Calculated properties

## 4H-silicon carbide, Y dopant on a Si site ($\mathrm{Y_{Si}}$), most favourable atomic arrangement for each defect charge
r2SCAN meta-GGA results
remark: not checked against measurements
transition level above valence band (0/-1): 0.52 eV
pressure coefficient of the transition level's height above the valence band (0/-1): 5 meV/GPa
pressure coefficient of the transition level's depth below the conduction band (0/-1): -3 meV/GPa

## Sb on Sn's site beside a vacancy of S in free-standing monolayer 1T-SnS2
rev-vdW-DF2 results
remark: such values missed their lab check
transition level above valence band (0/-1): 1.45 eV
transition level below conduction band (0/-1): 0.03 eV
transition level relative to the vacuum level (0/-1): -5.49 eV

## GeSi$_{3}$ in #115, Fe dopant on a Si site ($\mathrm{Fe_{Si}}$), ordered alloy, Wyckoff position 2g with 2 Si and 2 Ge neighbors at an average distance of 2.38 Å
r²SCAN with HSE06 band edges results
remark: less sure for a partly filled d or f shell; this method missed its lab check
transition level above valence band (0/-1): 0.52 eV
transition level below conduction band (0/-1): 0.41 eV

## C in Fd-3m, interstitial N
DD-RSH-CAM results
remark: a lower state may be missing; this method missed its lab check
transition level above valence band (+1/0): 0.90 eV
transition level below conduction band (+1/0): 4.66 eV
transition level above valence band (0/-1): 4.13 eV
transition level below conduction band (0/-1): 1.43 eV

## tetragonal perovskite barium titanium oxide, Si dopant on an O site ($\mathrm{Si_{O}}$), 1b site, CN = 2 (Ti), d$_{avg}$ = 2.05 Å
HSE06 + a hydrogenic model with r²SCAN's band mass results
remark: the perfect host is probably unstable at 0 K; the host's gap is unsure
transition level above valence band (+2/+1): 3.37 eV
transition level below conduction band (+2/+1): 0.00 eV
transition level above valence band (+1/0): 3.37 eV
transition level below conduction band (+1/0): 0.00 eV

## coplanar O_Se–V_Se defect pair in 2D 2H-WSe$_{2}$ (free-standing monolayer)
HSE06 hybrid DFT results
remark: such values missed their lab check
transition level above valence band (0/-1): 1.65 eV
transition level below conduction band (0/-1): 0.42 eV
transition level relative to the vacuum level (0/-1): -3.82 eV

## an adatom of Ti on free-standing monolayer antimonene (buckled honeycomb)
dielectric-dependent range-separated hybrid r²SCAN results
remark: such values missed their lab check
transition level above valence band (+1/0): 0.84 eV
transition level below conduction band (+1/0): 1.69 eV
transition level relative to the vacuum level (+1/0): -4.79 eV
transition level above valence band (0/-1): 1.80 eV
transition level below conduction band (0/-1): 0.72 eV
transition level relative to the vacuum level (0/-1): -3.82 eV

## zinc-blende GaSb in F-43m, Cr on Ga's site
DD-RSH-CAM results
remark: an unsure finite-size correction; spin-orbit coupling matters here, and is left out; may be too deep; less sure for a partly filled d or f shell; a charge may not be stable; this method missed its lab check
transition level above valence band (-1/-2): 0.95 eV
transition level below conduction band (-1/-2): 0.07 eV